r2SCAN predicts that vanadium replacing Ga in zinc-blende gallium(III) phosphide [F-43m] (neutral, 2 unpaired electrons) has an on-site IFC of V (isotropic) of 13.3 eV/Å².
HSE06 predicts that vanadium replacing Al in wurtzite aluminium nitride (neutral, 2 unpaired electrons) has an on-site IFC of V (softest axis) of 16.0 eV/Å², a middle eigenvalue of the on-site force-constant matrix of V of 22.6 eV/Å² and a V self-force constant along the stiffest principal axis of 22.6 eV/Å².
PBEsol predicts that V on Si's site in 4H-SiC [P63mc] (4H polytype, quasi-cubic (k) Si site, charge +1) (remark: from a small supercell, whose images affect the defect strongly) has an on-site IFC of V (softest axis) of 23.5 eV/Å², a middle eigenvalue of the on-site force-constant matrix of V of 27.8 eV/Å² and a V self-force constant along the stiffest principal axis of 27.8 eV/Å².
r2SCAN predicts that the vanadium interstitial in c-elemental silicon (charge +2, 3 unpaired electrons) has an on-site IFC of V (isotropic) of 10.1 eV/Å².
HSE06 predicts that V on Zn's site in ZnInGaO4 [R3m] (ordered model, charge +3) (remark: its small supercell probably lowers the symmetry) has an on-site IFC of V (softest axis) of 35.6 eV/Å², a middle eigenvalue of the on-site force-constant matrix of V of 51.7 eV/Å² and a V self-force constant along the stiffest principal axis of 52.0 eV/Å².
PBEsol predicts that V on Al's site in zinc-blende AlAs [F-43m] (neutral, 2 unpaired electrons) has an on-site IFC of V (isotropic) of 11.5 eV/Å².